DFT results

Task: estimate the r2SCAN result for CrCuSi2Te6 (R3) (remark: doubtful: it includes the strain energy of another functional's geometry).
Answer: E_mix (ref. CrSiTe3 and CuSiTe3, both R-3) 15.48 meV/atom